DFT results

Task: estimate the DFT-PBEsol result for Mo2GaC MAX phase (space group P63/mmc) (+1% biaxial strain in the (0001) plane).
Answer: electronic DOS in a window of about ±0.2 eV centered on the Fermi energy 0.568 states/eV per atom, energy relative to the unstrained structure 1.815 meV per atom and average of the two in-plane principal stresses (tension taken as positive) 2.266 GPa

Q: What does hybrid DFT (HSE06) give for MoNi₆Zn (space group P4/mmm) (constrained to the MoPd₆Zn lattice) (remark: doubtful: the average over energy may be far from the value at the Fermi level itself, and can even change the other way)?
A: The electronic DOS in a window of about ±0.2 eV centered on the Fermi energy is 0.552 states/eV per atom.